Calculated properties

CaZn2SeO6 [R3] by DFT (r2SCAN) => lowest optical phonon frequency at Γ (imaginary shown as negative) 102.1 cm⁻¹, orientationally averaged electronic relative permittivity ε<sub>r</sub>,∞ 3.974, n<sub>∞</sub> (orientational average) 1.994, extraordinary minus ordinary refractive index -0.042
monoclinic Ti<sub>10</sub>CdIn [C2/m, no. 12], -3% uniaxial strain along [100] by DFT (PBEsol) => lowest optical phonon frequency at Γ (imaginary shown as negative) 70.80 cm⁻¹